{"formula": "wurtzite Al0.75Sc0.25N doped with Si (12.5% of cation sites), charge-compensated by cation vacancies (4.17% of cation sites)", "case": "stress-free, one quasi-random Al28Sc12Si6N48 cell", "xc": "r2SCAN+rVV10", "effective coordination number of nitrogen": 3.4, "average bond length of N [Å]": 1.892}
{"formula": "layered hexagonal (held flat) GaN with Ca on 25% of the cation sites and Zr on 25% of the cation sites", "case": "stress-free, one quasi-random Ga24Ca12Zr12N48 cell", "xc": "r2SCAN+rVV10", "effective coordination number of nitrogen": 3.7, "average bond length of N [Å]": 2.074}
{"formula": "Ga0.75Sc0.25N with 2.08% cation-site In doping in the layered-hexagonal (h-BN-type) phase, layers held planar", "case": "stress-free, one quasi-random Ga35Sc12InN48 cell", "xc": "r2SCAN+rVV10", "effective coordination number of nitrogen": 4.0, "average bond length of N [Å]": 2.019}
{"formula": "wurtzite AlN alloyed with Mg and Ti at 8.33% and 8.33% of the cation sites, respectively", "case": "(0001) film at 0% biaxial strain, one quasi-random Al40Mg4Ti4N48 cell", "xc": "r2SCAN+rVV10", "effective coordination number of nitrogen": 3.9, "average bond length of N [Å]": 1.902}